Calculated properties

Within rev-vdW-DF2, MoI4* dissociation to MoI3* + I* over Si-precovered, Si-terminated Mo3Si(110) (8.9 adatoms/nm²) (1.35 nm² cell) is found to have a Mo-I distance in the transition state (breaking bond) of 3.73 Å, a magnitude of the transition state's imaginary frequency (rigid slab) of 18 cm-1, a net Bader charge on the adsorbate in the transition state of -0.68 e and a zero-point correction to the forward barrier of 0.00 eV.